Simulation summary

1. amorphous Ga-Zn oxide (Ga:Zn = 5:1), Zn atom (bonded to 3 O; to 4 O without the defect; 1.59 Å from the defect) at an O vacancy (charge 0; the missing O was bonded to 2 Ga and 1 Zn; nearest metals Zn at 1.6 Å, Ga at 1.7 Å, Ga at 1.7 Å, Ga at 3.2 Å and Ga at 3.7 Å): DFT (r2SCAN) (remark: such values missed their lab check; a learned potential made the glass) ⁶⁷Zn quadrupole coupling C_Q (eQV_zz/h) 22.5 MHz, EFG asymmetry parameter η 0.58
2. amorphous 3:1:1 indium-gallium-zinc oxide, Zn atom (bonded to 4 O; 2.42 Å from the defect) at an O vacancy with one H 2.7 Å away (charge -1; as H on metal; the missing O was bonded to 4 In; the metals nearest to the vacant site are In at 1.9 Å, In at 2.3 Å, In at 2.6 Å, In at 2.7 Å and In at 2.8 Å): LAK on r2SCAN geometries (remark: such values missed their lab check; a learned potential made the glass; it may ionize in a larger cell; metals trap two of the electrons, and in HSE06 such forms are almost never as stable as charge +1) ⁶⁷Zn quadrupole coupling C_Q (eQV_zz/h) -17.8 MHz
3. α-Al2O3 (R-3c), Ge on Al's site next to a vacancy of O, net spin 0 μB at charge -1 and 1 μB at charge -2: DD-r2SCAN (remark: a lower electronic state was found; one vibration describes it poorly; such values missed their lab check) S (q = -1, from the q = -2 geometry) 44, effective phonon frequency ħΩ for charge state -1 in the -1/-2 configuration coordinate diagram 26 meV, S (q = -2, from the q = -1 geometry) 78, effective phonon frequency ħΩ for charge state -2 in the -1/-2 configuration coordinate diagram 27 meV
4. RhSi (Pnma), Ge impurity, chemical-potential range limited by precipitation of the pure elements or by vacancies forming spontaneously, without other compounds as competing phases: PBEsol on r2SCAN geometries (remark: the same calculation in r2SCAN missed its lab check) equilibrium activation energy for diffusion by the Si vacancy mechanism, relative to its most stable site (Rh-rich limit) 2.47 eV, activation energy for Si-vacancy-mediated diffusion at equilibrium under Si-rich conditions, referenced to the most stable site 4.24 eV
5. 2H-AlN, B<sub>Al</sub>-Vac<sub>Al</sub>, charge -1, spin 1, about C1 symmetry, nucleus: N with 3 Al at 1.87 Å, 3.49 Å from the atom with the most spin: hybrid DFT (HSE06) principal component of A(¹⁴N) with the smallest absolute value -3.14 MHz, ¹⁴N A-tensor eigenvalue of intermediate magnitude -3.41 MHz, A(¹⁴N) principal value (largest in magnitude) 49.4 MHz, part of the ¹⁴N hyperfine constant a<sub>iso</sub> due to core-electron spin polarization -17.5 MHz
6. amorphous ternary oxide containing indium and zinc in a mole ratio of 5 to 1, O atom (bonded to 1 In and 3 Zn; 2.88 Å from the defect) at an O vacancy holding one H (charge +1; as H on metal; the missing O was bonded to 2 In and 1 Zn; nearest metals Zn at 1.9 Å, In at 2.2 Å, In at 2.5 Å, Zn at 3.2 Å and In at 3.2 Å): LAK on r2SCAN geometries (remark: such values missed their lab check; a learned potential made the glass; the sign means little, as η is near 1) ¹⁷O quadrupole coupling C_Q (eQV_zz/h) -2.39 MHz
7. an O vacancy with added H near the interface of monoclinic HfO2(001) on amorphous SiO2, 0.7 Å into the monoclinic HfO2 from interface 1: hybrid DFT (HSE06) (remark: one site in one model) net spin polarization N↑ − N↓ in charge state +1 0.00 μB, d<sub>min</sub> of the H atom (bond to Hf, q = +1) 1.940 Å, IAO atomic charge of H for the defect in charge state +1 -0.32 e
8. amorphous ternary oxide containing indium and zinc in a mole ratio of 1 to 3, Zn atom (bonded to 4 O; 3.33 Å from the defect) at an O vacancy (charge +2; the missing O was bonded to 4 Zn; nearest metals Zn at 1.9 Å, Zn at 2.1 Å, Zn at 2.4 Å, Zn at 2.9 Å and Zn at 2.9 Å): DFT (r2SCAN) (remark: such values missed their lab check; a learned potential made the glass) ⁶⁷Zn quadrupole coupling C_Q (eQV_zz/h) -6.3 MHz, EFG asymmetry parameter η 0.85
9. ordered Hf<sub>0.5</sub>Zr<sub>0.5</sub>O<sub>2</sub> (Pc), Sc<sub>Hf</sub>-H<sub>i</sub>, net magnetization 1 μB (q = +1), 0 μB (q = 0), metastable geometry for q = +1: DFT (r2SCAN) (remark: one charge would lose its carrier to a band) configuration-coordinate difference ΔQ between the q = +1 and q = 0 equilibrium geometries 2.16 amu^½ Å, maximum displacement of any atom between the q = +1 and q = 0 geometries 0.14 Å
10. monoclinic ZrO<sub>2</sub>, Pt<sub>Zr</sub> defect, net magnetization 1 μB (q = -1), 0 μB (q = -2), metastable geometry for q = -2: DD-r2SCAN (remark: one charge is never the lowest (negative U); the host also self-traps holes; such values missed their lab check) emission bandwidth at 0 K for hole capture by a center of charge -2 0.54 eV
11. WSi<sub>2</sub> (I4/mmm), Sb<sub>Si</sub> defect: PBEsol on r2SCAN geometries (remark: not checked against measurements; may not be converged with the cell's size) Sb impurity formation energy, referenced to bulk Sb and bulk Si 2.67 eV
12. pristine TiN (100) facet, N atom (bonded to 2 H and C, and to Ti of the surface) of intact adsorbed MeNH2, at a coverage of 0.86/nm²: RPBE ΔSCF on r2SCAN+rVV10 geometries (remark: its lab check passed, but had no case like this) N 1s core-level binding energy relative to E<sub>F</sub> (calibrated against one experimental peak) 400.82 eV, binding energy offset of the nitrogen 1s photoemission peak from the substrate's own peak 3.60 eV
13. clean C54-TiSi<sub>2</sub>(001), Si atom (in C2H6ClSi; bonded to 2 C and Cl, and to Si of the surface) of reacted SiMe2Cl2 (split into C2H6ClSi (on Si and Ti) and Cl (on Ti)), at a coverage of 0.64/nm²: PBEsol ΔSCF on r2SCAN+rVV10 geometries (remark: its lab check passed, but had no case like this; the thin slab distorts; the surface is metastable, as it has a lower form; other products may be lower) Si 2p3/2 core-level binding energy relative to E<sub>F</sub> (calibrated against one experimental peak) 100.87 eV, binding energy offset of the silicon 2p3/2 photoemission peak from the substrate's own peak 1.72 eV
14. amorphous ternary oxide containing indium and zinc in a mole ratio of 1 to 1, O atom (neighbours Zn at 1.92 Å (which has 3 O), In at 2.21 Å (6 O), In at 2.22 Å (5 O), In at 2.48 Å (4 O); 2.47 Å from the defect) at an O vacancy holding one H (charge +1; as H on metal; the missing O was bonded to 1 In and 2 Zn; nearest metals Zn at 1.8 Å, In at 2.1 Å, Zn at 2.4 Å, Zn at 3.4 Å and Zn at 3.5 Å): LAK on r2SCAN geometries (remark: such values missed their lab check; a learned potential made the glass; the structure isn't a minimum in HSE06) ¹⁷O quadrupole coupling C_Q (eQV_zz/h) -3.00 MHz, EFG asymmetry parameter η 0.28
15. beta-Ga<sub>2</sub>O<sub>3</sub>, Ag<sub>Ga</sub> defect, q = +1, S = 1/2, 6-fold coordinated Ga site with a mean O–Ga distance of 2.00 Å, approximate C1 symmetry: hybrid DFT (HSE06) integrated spin density summed over all Ag sites 0.30 electrons, integrated spin density summed over all Ga sites 0.00 electrons, integrated spin density summed over all O sites 0.70 electrons
16. H/Si(110) (H-capped everywhere but the reacting site), band of the antisymmetric deformation of GeH3 bonded to Ge (2 modes per cell) at the reacting site after the step Ge2H6(g) → Ge2H5* + H* (at two bonded surface atoms (bare Si and bare Si)), simulation cell of 1.3 nm²: rev-vdW-DF2 (remark: the product may have lower forms) harmonic band position averaged over modes with intensities as weights 855 cm^-1